Compound	Space group	System	Method	Remark	Volume [Å³ per atom]
sodium lithium aluminum iodide (Na2LiAlI4)	I4/mmm	-	GGA-PBEsol	-	31.4
Ti-Cu-Al compound TiCu4Al3	I4/mmm	-	HSE	doubtful: it relaxed to a cell whose proportions differ from the given one's by over 8%	13.5
lithium thallium iodide (Li2TlI3)	P-4m2	under 4 GPa pressure	PBEsol+D3(BJ)	-	27.6
indium selenide (InSe)	C2/m	-	optB88-vdW	doubtful: it relaxed to a cell whose proportions differ from the given one's by over 8%	27.5
BSeCl	Amm2	-	r²SCAN+D4	-	24.6
CrNi4	I4/m	-	HSE	-	10.4
In2Ga3P4Sb	Cm	-	r²SCAN	-	24.0
Bi2ScAlO6	R3	+0.75% biaxial strain in the (0001) plane	r²SCAN	-	12.6